Calculated properties

1. In3Ga2AlN6 in P3m1: PBEsol crystallographic density Dx 6.221 g/cm^3, mean nearest-neighbor separation 1.992 Å, unit-cell edge length a 3.333 Å, c 33.02 Å, average distance from N to its 4 nearest neighbors 2.051 Å
2. intermetallic Ti₄Pt₄SnPb₃ in P4̄3m, #215: PBEsol crystallographic density Dx 11.75 g/cm^3, mean nearest-neighbor separation 2.683 Å, unit-cell edge length a 6.231 Å, average distance from Sn to its 4 nearest neighbors 2.652 Å, average distance from Pb to its 4 nearest neighbors 2.714 Å
3. Ga₄LuIn₃O₁₂ (gallium lutetium indium oxide) in R3, #146: PBEsol crystallographic density Dx 7.075 g/cm^3, mean nearest-neighbor separation 2.006 Å, unit-cell edge length a 5.364 Å, c 27.98 Å, average distance from Lu to its 6 nearest neighbors 2.254 Å, average distance from In to its 6 nearest neighbors 2.188 Å
4. CdMg2Zn2Te5 in Pm: PBEsol crystallographic density Dx 4.929 g/cm^3, mean nearest-neighbor separation 2.693 Å, unit-cell edge length a 7.755 Å, lattice constant b 4.446 Å, c 18.38 Å, angle β between the conventional lattice vectors a and c 98.62 deg
5. berlinite (AlPO4) in P3121: PBEsol crystallographic density Dx 2.568 g/cm^3, mean nearest-neighbor separation 1.572 Å, unit-cell edge length a 4.978 Å, c 11.02 Å, average distance from P to its 4 nearest neighbors 1.537 Å; vs observed: density = 2.618 g/cm³ (berlinite, calculated from X-ray cell), a = 4.944, c = 10.95 Å (berlinite (trigonal), 298 K)
6. SnHfZnMgO₆ in R3, #146: PBEsol crystallographic density Dx 7.085 g/cm^3, mean nearest-neighbor separation 2.014 Å, unit-cell edge length a 5.250 Å, c 14.22 Å, average distance from Zn to its 3 nearest neighbors 1.998 Å, average distance from Mg to its 3 nearest neighbors 2.029 Å
7. Sc₈Te (scandium telluride) in P6̄2m, #189: r2SCAN crystallographic density Dx 3.676 g/cm^3, mean nearest-neighbor separation 3.055 Å, unit-cell edge length a 8.473 Å, c 3.540 Å, average distance from Sc to its 11 nearest neighbors 3.267 Å
8. intermetallic BaSr₄Al₉ in R3̄m, #166: PBE crystallographic density Dx 3.350 g/cm^3, mean nearest-neighbor separation 2.995 Å, unit-cell edge length a 5.908 Å, c 35.95 Å, average distance from Sr to its 14 nearest neighbors 3.499 Å, average distance from Ba to its 14 nearest neighbors 3.841 Å
9. intermetallic HfTiV₂Zn₁₂ in I4/mmm, #139: PBE crystallographic density Dx 7.793 g/cm^3, mean nearest-neighbor separation 2.714 Å, unit-cell edge length a 5.523 Å, c 15.54 Å, average distance from Ti to its 12 nearest neighbors 2.781 Å, average distance from Hf to its 12 nearest neighbors 2.809 Å
10. La₄PN₃ in Pm3̄m, #221: PBE crystallographic density Dx 6.162 g/cm^3, mean nearest-neighbor separation 2.767 Å, unit-cell edge length a 5.533 Å, average distance from N to its 6 nearest neighbors 2.767 Å, average distance from P to its 6 nearest neighbors 2.767 Å
11. intermetallic Pt₂Co₂Ga₃Al₃ in Pm, #6: PBE crystallographic density Dx 8.751 g/cm^3, mean nearest-neighbor separation 2.474 Å, unit-cell edge length a 5.102 Å, lattice constant b 4.137 Å, c 7.175 Å, angle β between the conventional lattice vectors a and c 90.03 deg
12. CaAsP₂ in C2/m, #12: r2SCAN crystallographic density Dx 3.441 g/cm^3, mean nearest-neighbor separation 2.422 Å, unit-cell edge length a 8.813 Å, lattice constant b 7.380 Å, c 5.695 Å, angle β between the conventional lattice vectors a and c 112.7 deg
13. ZnKCsS₂O₆ in R3m, #160: PBEsol crystallographic density Dx 3.936 g/cm^3, mean nearest-neighbor separation 1.856 Å, unit-cell edge length a 5.358 Å, c 20.24 Å, average distance from Cs to its 16 nearest neighbors 3.291 Å, average distance from K to its 16 nearest neighbors 3.235 Å
14. NbTa₃In₂Li₂N₈ in C222, #21: PBEsol crystallographic density Dx 9.759 g/cm^3, mean nearest-neighbor separation 2.147 Å, unit-cell edge length a 6.172 Å, lattice constant b 8.866 Å, c 6.164 Å, average distance from Ta to its 6 nearest neighbors 2.168 Å
15. C3Si5 in Amm2: PBEsol crystallographic density Dx 2.950 g/cm^3, mean nearest-neighbor separation 1.955 Å, unit-cell edge length a 3.179 Å, lattice constant b 6.638 Å, c 9.417 Å, average distance from C to its 4 nearest neighbors 1.951 Å
16. HfSnGeSiO8 in C2: PBEsol crystallographic density Dx 7.264 g/cm^3, mean nearest-neighbor separation 1.786 Å, average distance from Sn to its 4 nearest neighbors 2.073 Å, average distance from Hf to its 4 nearest neighbors 2.117 Å